Q: What does r2SCAN give for cubic perovskite RbMgF3 in Pm-3m?
A: The r2SCAN-calculated ε_inf is 2.14.

Q: What does r2SCAN give for RbBr2F in P4/nmm?
A: The r2SCAN-calculated ε_inf is 2.80.

Task: estimate the r2SCAN result for cadmium dichloride (CdCl2) in R-3m, No. 166.
Answer: r2SCAN-calculated ε_inf 3.28

Task: estimate the r2SCAN result for In(HCO2)2(OH) in I-42d.
Answer: r2SCAN-calculated ε_inf 2.61

Q: What does r2SCAN give for Hf(HPO3)2 in P-3?
A: The r2SCAN-calculated ε_inf is 2.93.

Q: What does r2SCAN give for anhydrous sodium thiosulfate (Na2S2O3) in Cmc2_1, No. 36?
A: The r2SCAN-calculated ε_inf is 2.61.

Task: estimate the r2SCAN result for LaTaO2F4 in I4/m, No. 87.
Answer: r2SCAN-calculated ε_inf 3.24

Q: What does r2SCAN give for beryllium telluride (BeTe) in F-43m, No. 216?
A: The r2SCAN-calculated ε_inf is 6.90.
In experiments on it, the electronic permittivity is 7 (zinc blende, 298 K, infrared reflection).